{"formula": "Al3Au4Mg2", "sg": "Cmce, No. 64", "xc": "r²SCAN", "closest Au–Al contact distance [angstrom]": 2.53, "closest Mg–Au contact distance [angstrom]": 2.84}
{"formula": "CsScSnI6", "sg": "P312", "xc": "r2SCAN+rVV10", "closest Sc–I contact distance [angstrom]": 2.89, "closest Sn–I contact distance [angstrom]": 3.14, "closest Cs–I contact distance [angstrom]": 3.76}
{"formula": "tetragonal AgO3Ta", "xc": "r²SCAN", "closest Ta–O contact distance [angstrom]": 1.98, "closest Ag–O contact distance [angstrom]": 2.55}
{"formula": "Ge4InPtY4", "sg": "C2/m, No. 12", "xc": "r²SCAN", "closest Pt–Ge contact distance [angstrom]": 2.49, "nearest-neighbour spacing d(Ge–Ge) [angstrom]": 2.58, "closest In–Ge contact distance [angstrom]": 2.85, "closest Y–Ge contact distance [angstrom]": 2.96}